Al4Pd5Mg (space group P4/mmm), (100)-plane biaxial strain: -3%, cell clamped out of plane
functional: r2SCAN
mean distance to the nearest neighbour: 2.589 Å
shortest distance from Mg to its first shell of neighbours: 2.700 Å
longest distance from Mg to its first shell of neighbours: 3.075 Å

Zr6Ag7F31 (space group R-3), +1% strain along [11-20], no Poisson relaxation
functional: HSE06
mean distance to the nearest neighbour: 2.175 Å
shortest distance from Ag to its first shell of neighbours: 2.482 Å
longest distance from Ag to its first shell of neighbours: 3.213 Å